Simulation summary

crystal	symmetry	case	method	remark	result
InGaZnO$_4$ (indium gallium zinc oxide)	P2/m	Pt on the Ga site, Ga and Zn ordered in rows, charge -1, atom: O with 1 Ga at 1.81 Å, 2 Zn at 1.98 to 2.23 Å and 1 Pt at 2.03 Å, 2.0 Å from the defect	r2SCAN ΔSCF	such values missed their lab check	core-level O 1s binding-energy shift (relative to the same site in the perfect crystal) -0.62 eV; core-level O 1s binding-energy shift (relative to the mean over O's sites in the perfect crystal) -0.35 eV; initial-state part of the O 1s shift (relative to the same site in the perfect crystal) -0.41 eV; final-state (screening) part of the O 1s shift (relative to the same site in the perfect crystal) -0.21 eV
α-cristobalite SiO2(101) with 4.9 single silanols per nm²	-	O atom (in C2H5Cl2HfO2; bonded to C and Hf; accepting an H bond from O) of the adsorbed product of the step O-HfCl3* + glycol → O-HfCl2(OCH2CH2OH)* + HCl (earlier: HfCl4 binds at O-H and loses Cl as HCl), coverage 0.61 per nm²	HSE06 ΔSCF on r2SCAN+rVV10 geometries	not checked against measurements; the product may have lower forms	core-level O 1s binding-energy shift (relative to O bonded to H and C in gaseous glycol, the mean over its unlike such atoms) -1.45 eV